With MACE-MPA-0+D3(BJ) (machine-learned potential), we obtain for monoclinic K2HgCl4 [C2/m] a Voigt–Reuss–Hill shear modulus of 7.63 GPa, a polycrystalline Young's modulus (Hill) of 20.01 GPa, a ν_H of 0.312, a polycrystalline longitudinal sound velocity of 2.857 km/s, a v_t (polycrystal) of 1.495 km/s and a Debye temperature from elastic constants of 161.6 K.
With PET-OMat-S (machine-learned potential), we obtain for rhombohedral Pt2PdNi4 [R3m] a Voigt–Reuss–Hill shear modulus of 77.88 GPa, a polycrystalline Young's modulus (Hill) of 207.3 GPa, an elastic stiffness coefficient c11 of 337.8 GPa, an elastic stiffness coefficient c12 of 155.8 GPa, an elastic stiffness coefficient c13 of 131.0 GPa and an elastic stiffness coefficient c33 of 327.0 GPa.
Calculations on orthorhombic Mg3TiCoRh3 [I212121] with MACE-MPA-0 (machine-learned potential) yield a Voigt–Reuss–Hill shear modulus of 60.47 GPa, a polycrystalline Young's modulus (Hill) of 156.7 GPa, a maximum zone-centre vibrational frequency of the computational cell of 332.5 cm-1, an excess enthalpy over a mechanical mixture of P4/mmm Mg3TiRh4 and P4/mmm Mg3TiCo4 of 1.447 meV atom⁻¹, a ν_H of 0.296 and a polycrystalline longitudinal sound velocity of 5.500 km/s.
With PET-MAD-S 1.6+D3(BJ) (machine-learned potential), we obtain for InGa2Te2Se [Cm] a Voigt–Reuss–Hill shear modulus of 13.03 GPa, a polycrystalline Young's modulus (Hill) of 33.13 GPa and a ν_H of 0.271.
Calculations on Sc5PBiAs3 [Imm2] with PET-OMat-S (machine-learned potential) yield a Voigt–Reuss–Hill shear modulus of 44.22 GPa, a polycrystalline Young's modulus (Hill) of 111.7 GPa, a maximum zone-centre vibrational frequency of the computational cell of 307.6 cm-1, an excess enthalpy over a mechanical mixture of Immm Sc5PBi4 and Immm Sc5PAs4 of 23.12 meV atom⁻¹, a ν_H of 0.263 and a polycrystalline longitudinal sound velocity of 5.088 km/s.
With EAM (force field), we obtain for monoclinic Pt7Ag5 [P2/m] a Voigt–Reuss–Hill shear modulus of 53.93 GPa, a polycrystalline Young's modulus (Hill) of 147.9 GPa, a ν_H of 0.371, a polycrystalline longitudinal sound velocity of 3.908 km/s, a v_t (polycrystal) of 1.771 km/s and a Debye temperature from elastic constants of 239.3 K.
Calculations on Ta2W3CrN6 [C2/m] with PET-OMat-S (machine-learned potential) yield a Voigt–Reuss–Hill shear modulus of 217.0 GPa, a polycrystalline Young's modulus (Hill) of 541.3 GPa, a maximum zone-centre vibrational frequency of the computational cell of 621.7 cm-1, a ν_H of 0.247, a polycrystalline longitudinal sound velocity of 6.709 km/s and a v_t (polycrystal) of 3.888 km/s.
With MACE-MPA-0 (machine-learned potential), we obtain for cubic NiSbTe [P213] a Voigt–Reuss–Hill shear modulus of 42.06 GPa, a polycrystalline Young's modulus (Hill) of 106.3 GPa, an elastic stiffness coefficient c11 of 142.0 GPa, an elastic stiffness coefficient c12 of 41.26 GPa, an elastic stiffness coefficient c44 of 37.28 GPa and a ν_H of 0.263.
Calculations on rhombohedral Zr4Se7S [R3m] with r2SCAN yield a Voigt–Reuss–Hill shear modulus of 25.93 GPa, a polycrystalline Young's modulus (Hill) of 63.90 GPa, an excess enthalpy over a mechanical mixture of Fd-3m ZrS2 and Fd-3m ZrSe2 of 0.583 meV atom⁻¹, a ν_H of 0.232, a polycrystalline longitudinal sound velocity of 3.857 km/s and a v_t (polycrystal) of 2.278 km/s.
Calculations on YInGa2Al2N6 [C2] with SevenNet-l3i5+D3(BJ) (machine-learned potential) yield a Voigt–Reuss–Hill shear modulus of 57.54 GPa, a polycrystalline Young's modulus (Hill) of 154.2 GPa, a maximum zone-centre vibrational frequency of the computational cell of 684.5 cm-1, an excess enthalpy over a mechanical mixture of Imm2 InGaAlN3 and Imm2 YGaAlN3 of -14.32 meV atom⁻¹, a ν_H of 0.340 and a polycrystalline longitudinal sound velocity of 6.755 km/s.
With PET-OMAD-S (machine-learned potential), we obtain for monoclinic Au4Ag2Cd3 [C2/m] a Voigt–Reuss–Hill shear modulus of 25.82 GPa, a polycrystalline Young's modulus (Hill) of 71.94 GPa, a maximum zone-centre vibrational frequency of the computational cell of 146.4 cm-1, a ν_H of 0.393, a polycrystalline longitudinal sound velocity of 3.231 km/s and a v_t (polycrystal) of 1.357 km/s.
Calculations on hexagonal CeHg3 [P63/mmc] with MACE-MPA-0 (machine-learned potential) yield a Voigt–Reuss–Hill shear modulus of 15.61 GPa, a polycrystalline Young's modulus (Hill) of 41.83 GPa, an elastic stiffness coefficient c11 of 62.48 GPa, an elastic stiffness coefficient c12 of 32.06 GPa, an elastic stiffness coefficient c13 of 31.23 GPa and an elastic stiffness coefficient c33 of 81.05 GPa.